With hybrid DFT (HSE06), we obtain for Cs2VAsO5 [Pma2] a computed band gap of 2.94 eV.
With r²SCAN+D4, we obtain for SCl3F3 [I-4] a net magnetic moment of 0.00 μB/atom.
Calculations on AgBiSe2 [Fd-3m] with r²SCAN+rVV10 yield a density of 8.06 g/cm³ and a cohesive energy of 3.11 eV/atom. As measured, AgBiSe2 (P-3m1) has a density of 7.95 g/cm³ (300 K, X-ray density).
With DFT (r2SCAN), we obtain for LiAlF4 [P2/c] a shear modulus of 43.7 GPa and a Young's modulus of 108 GPa.
With r²SCAN+U+rVV10, we obtain for Rb2NiMnCl6 [P4/mmm] a computed least direct gap of 2.96 eV.
With DD-r²SCANH with spin-orbit coupling, we obtain for Si3O4Br2Cl2 [I41] a computed band gap of 9.19 eV.
Calculations on Mg2Ni2H [P4/mmm] (element: H) with DFT (r2SCAN) yield an energy above rivals once emptied of H of 54 meV per atom.
Calculations on ZnGaBS4 [P222] with r²SCANh yield a volume of 18.2 Å³/atom.